DFT results

We ran HSE06 ΔSCF on r2SCAN+rVV10 geometries on a surface Hf atom (bonded to 5 O and N, and to N of the adsorbate; 1.2 Å below the adsorbate-free surface's top heavy atom) beside intact adsorbed N2H4 on aminated monoclinic HfO2(001) (bridging NH2: 3.8 nm⁻², bridging OH: 3.8 nm⁻²) (at a coverage of 0.95/nm²) (remark: its lab check passed, but had no case like this; the surface is metastable, as it has a lower form; its calibration, in a metal, may not carry over; less sure for a transition metal in a compound) and found that its core-level Hf 4f7/2 binding energy (from the vacuum level of the adsorbate-free surface, calibrated to one measured line) is 20.57 eV.
When a Hf atom (in C4H13HfO4; bonded to 4 O, and to 2 O of the surface) of reacted Hf(OMe)4 (turned into C4H13HfO4 (with H from the slab, on O)) on amorphous SiO2 with surface densities of 2.1 OSi(CH3)3 and 2.1 OH per nm² (at a coverage of 0.69/nm²) is calculated with r2SCAN+rVV10 (remark: one small patch, and a learned potential made the glass; the surface is metastable, as it has a lower form; other products may be lower), the shortest bond length Hf-O is 1.93 Å, the longest bond length Hf-O is 2.37 Å, the shortest bond length Hf-O (to the surface) is 2.08 Å, the longest bond length Hf-O (to the surface) is 2.43 Å and the height above the adsorbate-free surface's top heavy atom is -1.9 Å.